DFT results

Formula	Symmetry	Functional	Im ε_inter at ħω = 0.5 eV	Im ε_inter at ħω = 0.75 eV	Im ε_inter at ħω = 1 eV	Im ε_inter at ħω = 1.25 eV	Im ε_inter at ħω = 1.5 eV	Im ε_inter at ħω = 2 eV
In6Y2La	No. 191	r2SCAN meta-GGA	39	41	33	32	30	25